Calculated properties

1. Sn_Ga-H complex near the a-HfO$_2$/a-InGaZnO$_4$ interface, depth in a-InGaZnO$_4$ = 1.2 Å, relative to interface 1: TASK (remark: one site in one model; shallow levels aren't counted; includes a wider rearrangement of the stack) most stable charge state over the full E$_F$ range of the a-InGaZnO$_4$ bandgap 2 e
2. C_O near the a-Al$_2$O$_3$/a-InGaZnO$_4$ interface, depth in a-InGaZnO$_4$ = 1.2 Å, relative to interface 1: r²SCAN (remark: one site in one model; shallow levels aren't counted; includes a wider rearrangement of the stack; its depth differs with its charge) most stable charge state over the full E$_F$ range of the a-InGaZnO$_4$ bandgap 6 e
3. C_O-F complex near the a-SiO$_2$/a-InGaZnO$_4$ interface, depth in a-InGaZnO$_4$ = 4.0 Å, relative to interface 1: r²SCAN (remark: one site in one model; shallow levels aren't counted; includes a wider rearrangement of the stack) most stable charge state over the full E$_F$ range of the a-InGaZnO$_4$ bandgap 5 e